Zr3Ni8Au (P3m1)
functional: r²SCAN
principal EFG component V_zz at the Au site: -2.02 ×10²¹ V/m²
(V_xx − V_yy)/V_zz at the Au site: 0.00
size of the Au NMR quadrupolar coupling C_Q: 26.7 MHz
highest NQR transition frequency for Au: 13.3 MHz

Hf3ZrO8 (I-42m), Al_Hf, site 2a at 0 0 0, in the growth that favours it most
functional: r²SCAN with HSE06 band edges
defect formation energy ΔH_D,q (q = +1, E_F = E_V): 0.47 eV

MnP2S8 (P-1)
functional: HSE
computed band gap: 1.11 eV

delafossite CuRhO2 (R-3m), interstitial Rh
functional: r²SCAN with HSE06 band edges
no. of unpaired e⁻ (charge -1): 0.00

AgAuAl2O4 (P-6m2), holes
functional: r²SCAN + spin-orbit coupling
remark: The undoped crystal's own electrons and holes change the coefficient by 10 μV/K or more up to 10¹⁸ per cm³ at 600 K and up to 10¹⁹ at 900 K, and the second set's often at heavier doping and lower temperature too. Those values hang on the gap, and on giving electrons and holes the same relaxation time. r2SCAN usually makes a gap too narrow. HSE06 gives these bands a gap of 1.36 eV
Seebeck coefficient α for a doping density of 1e+18/cm³ at 900 K: 19 μV/K

gallium orthoniobate (GaNbO4) (I-4), CB electrons
functional: HSE06 + spin-orbit coupling
maximum PF/τ at room temperature with a Seebeck coefficient of at least 100 μV/K in magnitude: 7.6 ×10¹⁰ W/(m K² s)

Zr6AgAu (I4/mmm)
functional: r²SCAN
principal EFG component V_zz at the Au site: -17.0 ×10²¹ V/m²
(V_xx − V_yy)/V_zz at the Au site: 0.00
size of the Au NMR quadrupolar coupling C_Q: 224 MHz
highest NQR transition frequency for Au: 112 MHz

ZrMnAu6 (C2/m)
functional: r²SCAN + spin-orbit coupling
magnetocrystalline anisotropy K: 0.16 MJ/m³
anisotropy energy E_ani: 0.14 meV per magnetic atom

cuprous aluminum tetrabromide (CuAlBr4) (P-42c), valence-band holes
functional: HSE06 + spin-orbit coupling
Seebeck coefficient α for a doping density of 1e+18/cm³ at 900 K: 832 μV/K
Seebeck coefficient α for a doping density of 1e+19/cm³ at 900 K: 634 μV/K
Seebeck coefficient α for a doping density of 1e+20/cm³ at 900 K: 436 μV/K
Seebeck coefficient α for a doping density of 1e+21/cm³ at 900 K: 243 μV/K

Pm-3m Sr3BiN(110) on Cmcm CaPtO3(110)
functional: r²SCAN+rVV10 with HSE06 band edges
remark: this method missed its lab check
valence band offset (Sr3BiN relative to CaPtO3): 1.10 eV

LaRhIrAl5 (Imm2), 193Ir Mössbauer spectrum
functional: r²SCAN
quadrupole splitting ΔE_Q of Ir: 0.27 mm/s
principal EFG component V_zz at the Ir site: 1.74 ×10²¹ V/m²
(V_xx − V_yy)/V_zz at the Ir site: 0.31

diamond (carbon), nearest-neighbor As_C–As_C pair
functional: HSE
remark: As_C–As_C(-2) is lower with its parts further apart; As_C–As_C(-1) is lower with its parts further apart
metastable (−/2−) defect level above the top of the valence band: 4.03 eV
metastable (−/2−) defect level below the bottom of the conduction band: 1.27 eV

lithium hydrogen fluoride (LiHF2) (R-3m), valence-band holes
functional: HSE06 + spin-orbit coupling
(S²σ/τ)_max at room temperature: 49 ×10¹⁰ W/(m K² s)
(S²σ/τ)_max at T = 600 K: 71 ×10¹⁰ W/(m K² s)
(S²σ/τ)_max at T = 900 K: 77 ×10¹⁰ W/(m K² s)

CaMgAuIn (C2/m), 197Au Mössbauer spectrum
functional: r²SCAN
quadrupole splitting ΔE_Q of Au: 1.47 mm/s
principal EFG component V_zz at the Au site: 13.8 ×10²¹ V/m²
(V_xx − V_yy)/V_zz at the Au site: 0.15

Ti3O3N2 (Cmcm), H_i, in the growth that favours it most
functional: r²SCAN with HSE06 band edges
defect formation energy with E_F halfway between the VBM and CBM: 0.16 eV

silver fluorophosphate (Ag2PO3F) (C2/c), Cl_O, site 8f at 0.15 0.15 0.11
functional: r²SCAN with HSE06 band edges
(+/−) defect level below the bottom of the conduction band: 0.57 eV